Computed values

compound  symmetry  system  method  remark  ionization energy [eV]
orthorhombic GeSSe  Pmm2  free-standing 2D crystal, 1-layer  rVV10  doubtful  4.59
BaCaO2  Pnma  (010) surface, 9.2 Å film  r2SCAN+rVV10  -  2.75
rhombohedral ZnSiO₃  R3m  (112̄0) face, 9.4-Å-thick slab  optPBE-vdW  -  7.07
P2S3  Pmn21  sheet, 1 layer  rVV10  -  6.19
PbS2  -  (010) film, about 10 Å thick, with Sn for the outermost Pb  N12-SX  -  4.56
Cd4ZnS5  Imm2  (100) surface, 4.0 Å film  r²SCAN  -  6.25
Li2TeF6  P-31m  (10-10) surface, 13.1 Å film  HSEsol  -  7.34
GaSBr  Pmn21  sheet, 1 layer  LDA  -  6.40
tetragonal Cs₂CuAuI₆  I4/mmm  (1 0 0) face, 16.1-Å-thick slab  r2SCAN+D4  -  5.93
SbAsO3  -  neutral As-on-Sb antisite in a sheet, 30-atom cell  r²SCAN  doubtful  6.32
YHOSe  P21/m  (100) surface, 10.3 Å film  r²SCAN  -  5.50
monoclinic GaAlB₂P₄  Cm  (0 1 0) face, 3.5-Å-thick slab  r²SCAN  -  5.94